At the r2SCAN level, a Ga atom (bonded to 4 O; 3.65 Å from the defect) at an O vacancy holding one H (charge +1; as H on metal; the missing O was bonded to 1 In, 1 Ga and 2 Zn; nearest metals Ga at 1.9 Å, In at 2.2 Å, Zn at 2.3 Å, Zn at 2.5 Å and Zn at 3.6 Å) in amorphous InGaZnO4 cooled from the melt at 270 K/ps (remark: not checked against measurements; a learned potential made the glass; includes a lasting rearrangement of the glass; without the cell's charged background, about 0.2 eV higher per unit of positive charge; with the core hole its sign may differ) shows an initial-state gallium 1s core-electron binding energy minus its mean value in the film without defects of -0.15 eV and an initial-state chemical shift of the Ga 1s XPS binding energy from the same atom's defect-free value of -0.14 eV.